Calculations on ordered Si0.5Ge0.5 (Cm, no. 8) with PBEsol yield a cell parameter a of 12.99 Å, a cell parameter along the b axis of 3.924 Å, a c of 9.596 Å and a conventional unit cell angle β of 119.5 deg.